DFT results

Crystal & Symmetry & System & Functional & Result \\
\hline
AuZr2Hf & P4/mmm, no. 123 & - & DFT (LDA) & mean density of states in a window of roughly ±0.2 eV centred on EF 0.725 states/eV per atom; avg. Fermi velocity vF 2.848 10⁵ m/s \\
BiIrTi6 & Pm-3, no. 200 & - & DFT-PBEsol & mean density of states in a window of roughly ±0.2 eV centred on EF 1.089 states/eV per atom; Hill-averaged shear modulus GH 51.93 GPa; E_Hill 139.3 GPa; elastic constant C11 237.1 GPa; elastic constant C12 100.5 GPa; elastic constant C44 43.17 GPa \\
NbZrTi2N4 & Pmm2 & on the lattice of HfZrTi2N4 & DFT (LDA) & mean density of states in a window of roughly ±0.2 eV centred on EF 0.458 states/eV per atom \\
Cu2GeTe3 & Imm2 & -2% biaxial strain in the (010) plane & DFT (LDA) & mean density of states in a window of roughly ±0.2 eV centred on EF 0.169 states/eV per atom \\